LaOAt, sheet by HSE12 -> ionization potential 6.78 eV
ordered Sc0.2In0.8N, (100) film, parent-cubic {310} orientation, with a thickness of about 7 Å by r2SCAN -> ionization potential 4.42 eV
ordered ZnS0.8Te0.2(100) surface (space group #82), 4.3 Å thick film by HSE06 -> ionization potential 6.30 eV
CaAlSiH(11-20) surface (space group #156), 8.2 Å thick film by LDA -> ionization potential 4.41 eV
SrTe(10-10) surface (space group #194), 8.0 Å thick film by HSE06 -> ionization potential 5.66 eV
Pd3Zn2O8(110) surface (space group #12), 10.0 Å thick film by HISS -> ionization potential 8.20 eV
SrThBr6 (space group #51), sheet, layer number N = 1 by HISS -> ionization potential 7.88 eV
CuIrS2(100) surface (space group #12), 5.8 Å thick film by PBEsol (remark: doubtful: the cells may differ in a second way, such as a distortion that only some of them made, so their differences needn't come from the stated change) -> ionization potential 4.40 eV